Sc2MnTeO8 (space group Cmmm), neutral O vacancy (next to 1 Mn and 2 Sc), 24-atom cell; PBEsol (remark: doubtful); computed largest gap near EF 0.444 eV
CsRb₃Cd₂Sn₂ (space group Pm), In on the Cd site (In(Cd)), 25% In-doped; HSE06; computed largest gap near EF 0.271 eV; computed HOMO-LUMO gap 0.000 eV